Calculated properties

* ZrVN (P3m1): PBEsol resistivity times mean free path, ρλ (in the basal plane) 27.01 10⁻¹⁶ Ω m², resistivity times mean free path, ρλ (along c) 21.02 10⁻¹⁶ Ω m², Poisson's ratio (Hill average) 0.315, longitudinal speed of sound in a polycrystal 6.829 km/s, transverse speed of sound in a polycrystal 3.549 km/s, elastic Debye temperature 502.6 K
* Y2Ir3Ga (R-3m): PBEsol resistivity times mean free path, ρλ (in the basal plane) 20.20 10⁻¹⁶ Ω m², resistivity times mean free path, ρλ (along c) 9.978 10⁻¹⁶ Ω m², Poisson's ratio (Hill average) 0.329, longitudinal speed of sound in a polycrystal 4.570 km/s, transverse speed of sound in a polycrystal 2.309 km/s, elastic Debye temperature 296.8 K